Simulation summary

Calculations on AsCsSn [P6_3mc, no. 186] with r2SCAN+rVV10 yield a mean atomic volume of 35.3 A^3/atom.
Calculations on AsCo3Gd2 [R-3m, no. 166] with r2SCAN meta-GGA yield a mean atomic volume of 17.4 A^3/atom.